Crystal, Symmetry, Theory, Result, measured
KNO3, "R3m, rhombohedral", PBE, heat of formation -1.02 eV per atom, "KNO3 (niter, Pnma): formation enthalpy -117.76 kcal/mol, or -1.0213 eV/atom (298 K)"
BaSr3F4Cl4, I4mm, PBE, bulk elastic modulus 45 GPa, -